Formula; Symmetry; System; Method; Remark; Result
hydroxylated monoclinic ZrO2(-111), with 4.5 bridging OH per nm²; -; "reaction O-[C3H9Si]* + MoO2Cl2 → O-MoO2Cl* + [C3H9Si]Cl at a full inhibitor layer of (dimethylamino)trimethylsilane (bound by SiMe3(NMe2) + H* → SiC3H9* + C2H7N; 3.0 per nm²), 1.33 nm² cell"; rev-vdW-DF2//r2SCAN+rVV10; "not checked against measurements; the top may be a constrained point on the way into the layer"; ΔE‡ relative to the separated reactants 0.86 eV
H_i defect in amorphous In-Sn-Zn oxide, cation ratio In:Sn:Zn = 3:1:2; -; 145-atom model no. 1; HSE06 + transition-state theory with r2SCAN prefactors; "a learned potential made the glass; the activation energy is too high, to judge by measurements"; "E_a of defect diffusion in charge state +1, 100–400 °C 1.14 eV; log10 of the Arrhenius prefactor of the diffusivity in cm²/s for charge +1 between 100 and 400 °C -2.3"
polar orthorhombic (Pca21) ZrO2 with Ga on 3.12% of the cation sites, Sc on 3.12% of the cation sites and compensating vacancies on 1.56% of the O sites; -; stress-free, one quasi-random Zr30GaScO63 cell; DFT (LDA); not checked against measurements; "a 5.197 Å; b 5.010 Å; c-axis length 5.033 Å"
surface decomposition of SiBr2Cl2* to SiBr2Cl* + Cl* on the Si termination of TiSi2(111) in the C54 phase; -; -; harmonic transition-state theory on RPBE//rev-vdW-DF2; -; "base-10 logarithm of the per-site reverse rate constant in s⁻¹ at 300 °C and unit coverages 1.9; log10 γ at 300 °C, γ = reaction probability per gas-surface collision -14.1"
Mg-doped rutile TiO2 with 1 Mg replacing Ti and 1 O vacancy per 8 formula units; -; epitaxial (001) film at a biaxial strain of 0%, most stable of the arrangements tested, Cm phase, in the ideal rutile frame with a ≤ b; r2SCAN+rVV10; "not checked against measurements; from finite fields, so perhaps 2-3% low"; "electronic dielectric constant along a 5.33; high-frequency dielectric constant along b 5.33; high-frequency dielectric constant along c 6.08"
cyclic adsorbate cyclo[CH2CH2CH2CH2CH2CH2] on a Ru(10-11) slab; -; -; r2SCAN+rVV10//rev-vdW-DF2; the same calculation in rev-vdW-DF2 missed its lab check; "surface binding energy of the adsorbate, E_b (negative if bound) -0.89 eV; formation energy relative to CH4(g) and H2(g) 3.45 eV"
a-HfO2 slab with 6.7 surface OH per nm²; -; "reaction [C6H5S]* + HfCl4 → Cl* + [C6H5S]HfCl3 at a full inhibitor layer of benzenethiol (bound by PhSH + OH* → C6H5S* + H2O; 4.2 per nm²), less one molecule per cell,, lateral cell area: 1.19 nm²"; ωB97M-V//r2SCAN+rVV10; "not checked against measurements; one patch of a glass that a learned potential made"; energy of the separated products relative to the separated reactants 0.16 eV
wurtzite Al0.67Sc0.33N with Gd on 8.33% of the cation sites; -; stress-free, one quasi-random Al28Sc16Gd4N48 cell; r2SCAN+rVV10; -; longitudinal acoustic velocity along c (open circuit) 7.96 km/s
Ca2Ir2Si; #15; r2SCAN-optimized geometry with lattice parameters b < c < a; HSE06 + Boltzmann transport with a constant relaxation time; "the same calculation in r2SCAN missed its lab check on Hall coefficients for a constant mean free path; so anisotropic that a polycrystal's value can lie far from the mean"; ordinary ⟨R_H⟩ (295 K, B → 0, orientation average) 2.55 ×10⁻¹⁰ m³/C
hydroxylated hexagonal La2O3(0001), with 10.0 OH per nm²; -; etch step *La + *OH + HBr(g) → *La-Br + H2O(g) (HBr turning OH into H2O), lateral cell area of 1.20 nm²; r2SCAN+rVV10; "the surface has many forms, and lower ones may exist; the surface is metastable, as it has a lower form"; reaction ZPE change, ΔZPE_rxn (separated products minus separated reactants) 0.07 eV
aqueous cleavage of the Si-Si bond of SiF-Si at a corner of a ten-atom cage cut from silicon and capped with H, as on a (111) face (a cluster model of silicon) by water; -; associative mechanism, in pure water, 3 extra water molecules treated explicitly; LC-ωPBE-D3(BJ)/SMD//B3LYP-D4; "this method missed its lab check; a lower path may exist"; "Gibbs free energy barrier at 25 °C (largest rise from the reactants or any preceding minimum) 117.9 kJ mol⁻¹; per-bond log10 TST rate (rate in s⁻¹) in water alone at T = 25 °C -7.9"
As-site-doped GaAs (F-43m) with 6.9×10²⁰ Ge atoms per cm³ (3.12% of that sublattice); -; periodic dopants in charge state q = 0, undoped lattice parameters from r2SCAN; DFT (r2SCAN); the same calculation in HSE06 missed its lab check; Δm*_opt/m*_opt due to SOC (undoped host, rigid bands, same p) 23 %
adsorbate-free Cu (111) facet; -; "surface Cu atom (bonded to 9 Cu, and to N of the adsorbate; 0.2 Å above the adsorbate-free surface's top heavy atom) beside intact adsorbed BuNH2, adsorbed at an areal density of 1.14/nm²"; r2SCAN ΔSCF on r2SCAN+rVV10 geometries; its lab check passed, but had no case like this; "BE(Cu 2p3/2) relative to the Fermi edge with single-line experimental calibration 932.51 eV; E_B(Cu 2p3/2) − E_B(substrate Cu 2p3/2) -0.30 eV; Cu 2p3/2 core-level shift excluding final-state screening, relative to the same line of the substrate -0.20 eV; ΔBE_final(Cu 2p3/2) vs. substrate peak -0.10 eV"
gaseous SiMe3I⁺; -; doublet, cation of: iodotrimethylsilane; ωB97X-D3(BJ); -; zero-point energy correction 3.045 eV
gas-phase conversion of Al(CH3)3 to Al(CH3O)(CH3)2 via protonolysis by CH3OH with release of CH4; -; -; transition-state theory with Eckart tunneling on PBE0-D3(BJ)//ωB97X-D3(BJ); "the same calculation in ωB97M-V missed its lab check on rates; overstated, as the saddle lies below the reactants"; "base-10 logarithm of the limiting high-pressure rate constant k_∞ in cm³ molecule⁻¹ s⁻¹ at 100 °C -10.7; base-10 logarithm of the limiting high-pressure rate constant k_∞ in cm³ molecule⁻¹ s⁻¹ at 200 °C -11.4; base-10 logarithm of the limiting high-pressure rate constant k_∞ in cm³ molecule⁻¹ s⁻¹ at 300 °C -11.7; base-10 logarithm of the limiting high-pressure rate constant k_∞ in cm³ molecule⁻¹ s⁻¹ at 400 °C -12.0"
low-cristobalite SiO2(101) carrying 4.9 single (Q³) SiOH groups per 100 Å²; -; reaction O-H* + TiBr4 → O-TiBr3* + HBr (first ligand exchange), periodic cell with a 1.63 nm² cross section; r2SCAN+rVV10; -; length of the newly formed Ti–O bond in the product 1.76 Å
α-aluminium oxide; #167; As_Al, charge +1, spin 1/2, about C3 symmetry, nucleus: As with 6 O at 1.93 to 2.00 Å, part of the defect and with the most spin; r2SCAN on HSE06 geometries; this charge is never the stable one; "C_Q(⁷⁵As) 5.76 MHz; integrated spin magnetization in the atom's Voronoi volume 0.286 electrons"
bare wz-ZnO(10-10); -; reaction ZnCl2* + DME(g) → ZnCl2(DME)* (DME = 1,2-dimethoxyethane) at a top Zn atom (originally bonded to 3 O), lateral cell area of 1.34 nm²; ωB97M-V//r2SCAN+rVV10; "not checked against measurements; a state may be metastable"; ΔE_rxn for the ligand-uptake step -1.43 eV
amorphous In-Ga-Zn oxide (In:Ga:Zn = 1:4:1); -; "Ga atom (neighbours O at 1.85, 1.85, 1.88 and 1.88 Å; nearest metal Ga at 3.02 Å; 2.41 Å from the defect) at an O vacancy holding two H (charge +1; as two H on metals; the missing O was bonded to 3 Ga and 1 Zn; nearest metals Ga at 1.8 Å, Ga at 2.0 Å, Ga at 2.4 Å, Zn at 2.5 Å and Ga at 3.5 Å)"; HSE06 on r2SCAN geometries; "a learned potential made the glass; the structure isn't a minimum in HSE06; this form is never the stable one in HSE06"; "s-orbital spin population in the atom's PAW sphere -0.001 electrons; p contribution to the atom's net spin in its projector augmented-wave (PAW) sphere -0.002 electrons; n_d↑ − n_d↓ in the atom's PAW sphere -0.001 electrons"
gas-phase reaction VCl3(NCO) → VCl3 + NCO; -; -; CCSD(T)//PBE0-D3(BJ); "not checked against measurements; the program warned about an electronic state"; bond dissociation energy at 298 K (as an enthalpy) 333.4 kJ mol⁻¹
low-density a-InGaZnO4 model with ρ = 4.75 g·cm⁻³; -; "Zn atom (bonded to 4 O; 2.57 Å from the defect) at interstitial H (charge +1; as a hydroxyl; nearest metals Zn at 2.5 Å, In at 2.6 Å, Zn at 2.6 Å, In at 2.8 Å and In at 3.0 Å)"; HSE06 on r2SCAN geometries; "such values missed their lab check; a learned potential made the glass"; ⁶⁷Zn quadrupolar coupling constant C_Q -24.1 MHz
pristine RuAl (110) facet; -; "C atom (bonded to 3 H and C; one of 2 alike) of intact adsorbed HNEt2, adsorbed at an areal density of 1.00/nm²"; PBEsol ΔSCF on r2SCAN+rVV10 geometries; its lab check passed, but had no case like this; BE(C 1s) relative to the Fermi edge with single-line experimental calibration 284.90 eV
gas-phase dissociation B(NMe2) → B + NMe2; -; -; B2GP-PLYP-D3(BJ)//ωB97X-D3(BJ); not checked against measurements; bond strength (BDE, 0 K) 5.14 eV
amorphous HfAl2O5; -; reaction Hf-O + H2O → Hf-OH + H-O of one molecule with one Hf-O bond, at one 3.89 Å bond picked for a low transition state and for a low product, with the attacked Hf bonded to 6 O, and the leaving O to 1 Al and 2 Hf at angles of 64°, 67° and 134° to the bond, with the molecule beside it, before it reacts; r2SCAN+rVV10; "a learned potential made the glass; other bonds change too"; "net atomic charge on the attacked Hf (Bader) 2.63 e; QTAIM charge of the leaving O atom -1.47 e; Bader effective charge of the O atom originating from the molecule -1.38 e; q_Bader(transferred H) 0.67 e"
hafnon (hafnium orthosilicate); -; V_O–H_i center, charge -2, spin 1/2, about C1 symmetry, nucleus: H with 2 Hf at 1.86 to 2.02 Å, 1 Si at 2.01 Å and 1 O at 2.11 Å, part of the defect, 1.86 Å from the atom with the most spin; hybrid DFT (HSE06); -; "isotropic ¹H HFCC a_iso -11.2 MHz; ¹H anisotropic hyperfine constant b (A∥ = a + 2b) -5.97 MHz; integrated spin magnetization in the atom's Voronoi volume 0.122 electrons; s-orbital spin population in the atom's PAW sphere -0.003 electrons; l = 1 component of the spin population in the atom's PAW sphere 0.002 electrons"
BN; F-43m; slip by 1/2[1-10] on (111), in the shuffle set; LDA on r2SCAN geometries; not checked against measurements; unstable SFE with both in-plane and out-of-plane relaxation 6836 mJ/m²
first transition state in the aqueous cleavage of the Si-Si bond of SiH-Si at a corner of a ten-atom cage cut from silicon and capped with H, as on a (111) face (a cluster model of silicon) by water; -; "3 further explicit waters, in pure water, associative path; at this point: Si-O forms and 2 H transfers"; ωB97M-V/SMD//B3LYP-D4; -; "Si–Si(leaving group) Wiberg bond index 0.96; intrinsic atomic orbital partial charge on the central silicon atom 0.41 e; IAO partial charge of the leaving silicon atom 0.19 e; WBI(Si–O, forming) 0.38"
Mo(110) with its terrace covered by 3.6 Cl per nm²; -; etch step *MoOCl2 + *Cl → MoOCl3(g) (the Mo is an adatom, and takes Cl from the terrace), lateral cell area of 1.12 nm²; r2SCAN+rVV10; "not checked against measurements; a higher saddle may lie on the way; the open-shell product is less sure; the saddle may be that of another motion"; max_(i<j) (E_j − E_i) along the reaction path, including desorption 6.13 eV
In-Zn-O in the amorphous phase (In:Zn at. ratio 2:1); -; "O atom (bonded to 2 In and 2 Zn; 2.95 Å from the defect) at interstitial H (charge -1; as H on metal; nearest metals Zn at 1.7 Å, In at 1.8 Å, Zn at 3.0 Å, In at 3.2 Å and In at 3.3 Å)"; HSE06 on r2SCAN geometries; "such values missed their lab check; a learned potential made the glass; usually not the lowest form at this charge; the sign means little, as η is near 1"; ¹⁷O quadrupole coupling constant (C_Q) -1.70 MHz
bixbyite In2O3; Ia-3; Mg on In's site next to a vacancy of In, charge -1, spin 1/2, on the In site with 6 O at a mean 2.18 Å and the In site with 6 O at a mean 2.19 Å, about C1 symmetry, nucleus: In with 6 O at 2.11 to 2.47 Å, 2.47 Å from the atom with the most spin; r2SCAN on HSE06 geometries; the isotropic part lacks core polarization; "¹¹⁵In isotropic hyperfine constant -43.3 MHz; ¹¹⁵In anisotropic HF coupling A_aniso (A∥ = A_iso + 2A_aniso) -0.46 MHz"
O–Sb pair (neutral atoms, isolated); -; most stable electronic state found within the spin-unrestricted approach; scalar-relativistic MP2; unlike r2SCAN's; number of spin-up minus spin-down electrons with the atoms 1 Å apart 1
Si-N scission by HF (aqueous, H-rich nitride or polysilazane cluster model SiH3-NHSiH3); -; associative attack at 1 molar etchant, with 3 more water molecules included explicitly; PBE0-D3(BJ)/SMD//B3LYP-D4; "this method missed its lab check; ωB97M-V's Si-N barriers are far below those from measured etch rates"; "Gibbs free energy barrier at 25 °C (largest rise from the reactants or any preceding minimum) 59.4 kJ mol⁻¹; log10 of the Eyring rate constant per bond (s⁻¹) at 25 °C and 1 M etchant 2.4"